Computed values

At the SOGGA level, Zr₂PdSi₂ (space group P4/mbm) shows a calculated electronic band gap of 0.00 eV.
At the DFT-r2SCAN level, Hf₃Zr₂N₄ (space group C2/m) ((001) biaxial strain, ε = +2.4%) shows a volume of 13.4 A^3/atom.
At the DFT-r2SCAN level, Ti₈MoWIr₆ (space group I4/mmm) shows a density of states N(E) averaged over approximately EF ± 0.4 eV of 0.839 states/eV per atom.
According to r2SCAN+D3(BJ), UO₂Br (space group Cmcm) has a maximum spin magnetic moment on a single atom of 0.861 μB.
According to DFT-PBEsol, Co₂PtNi₃ (space group P3m1) has a magnetic moment of 0.95 μ_B/atom.
According to GAM, Ti₃Nb₄N₇ (space group R3̄m) (under 6 GPa) has a density of states N(E) averaged over approximately EF ± 0.4 eV of 0.460 states/eV per atom.
At the PET-OMAD-S (machine-learned potential) level, PtAlO₄ (space group Pmmm) shows a total-energy difference E − E(ordered I41md) of 117.9 meV per atom.
At the HSE06+D3 level, Sb₂Ga₂SSe₅ (space group Cm) shows a shortest Ga nearest-neighbour distance of 2.463 angstrom and a longest Ga bond length in the first coordination shell of 2.638 angstrom.
According to DFT-r2SCAN, Si₆CSn₄Ge (space group P1) (under 2 GPa) has a length of lattice vector a of 5.587 angstrom, a unit cell dimension b of 6.836 angstrom, a length of lattice vector c of 7.955 angstrom, a theoretical density of 4.592 g/cm^3, a mean distance to the closest neighbouring atom of 2.263 angstrom and a shortest Si nearest-neighbour distance of 1.952 angstrom.
According to PBEsol+SOC, C15 YCo₂ ((111) biaxial strain, ε = -1.6%) has a density of states N(E) averaged over approximately EF ± 0.2 eV of 1.333 states/eV per atom, a maximum spin magnetic moment on a single atom of 0.912 μB and a maximum absolute site-resolved orbital moment m_orb of 0.071 μB.
According to DFT-r2SCAN, Mo₃Co₂Cu₃ (space group R32) has a νH of 0.369, a longitudinal sound velocity vl (polycrystalline) of 5.489 km s⁻¹, a polycrystalline shear wave velocity of 2.500 km s⁻¹ and an elastic Debye temperature θD of 356.8 K.
At the DFT-HSE06 level, Zn₄ScAlO₇ (space group P6₃/mmc) shows a calculated electronic band gap of 3.67 eV.
At the DFT-HSE06 level, La₂PdZnSb₂O₂ (space group P4̄m2) (remark: doubtful: it includes the strain energy of another functional's geometry) shows a formation enthalpy of -1.96 eV/atom.
According to DFT-r2SCAN, In6P4AsSb (space group P3m1) (-3% biaxial strain in the (0001) plane) has a length of lattice vector a of 4.135 angstrom, a length of lattice vector c of 21.46 angstrom, a theoretical density of 5.276 g/cm^3, a mean distance to the closest neighbouring atom of 2.568 angstrom, a shortest In nearest-neighbour distance of 2.543 angstrom and a longest In bond length in the first coordination shell of 2.818 angstrom.
At the SevenNet-l3i5 (machine-learned potential) level, Sn₄Pb₂S₃Te₃ (space group P2/m) shows a Voigt–Reuss–Hill shear modulus of 12.89 GPa, an E_Hill of 34.52 GPa, a νH of 0.340, a longitudinal sound velocity vl (polycrystalline) of 2.904 km s⁻¹, a polycrystalline shear wave velocity of 1.431 km s⁻¹ and an elastic Debye temperature θD of 153.8 K.
At the DFT-PBEsol level, TaZr₂Ru₄Ge₂Si₂ (space group Immm) shows an elastic Debye temperature θD of 410.0 K.